| crystal | case | theory | bond length from Zn to the ligand's phosphoryl O [Å] | distance from Zn to the nearest coordinated water oxygen [Å] | d_max(Zn–OH2) [Å] |
|---|---|---|---|---|---|
| aqueous [Zn(HPO₄)(H₂O)₅] complex | octahedral, singlet, ligand bound by 1 phosphoryl O, protonated at phosphoryl O; ligand, in any protonation state: phosphate | B3LYP-D4/C-PCM with no outer waters | 2.022 | 2.153 | 2.169 |